Simulation summary

Formula & Symmetry & Case & Theory & Remark & Substitutional energy [eV] \\
\hline
Cd3HgS4 & P-43m, #215 & Hg-site Al, 1 out of 4 & TPSS & doubtful: it includes the strain energy of another functional's geometry & -1.62 \\
rock-salt InP & Fm-3m, #225 & P-site N, 1 out of 16 & MACE-MPA-0 (machine-learned potential) & - & 1.17 \\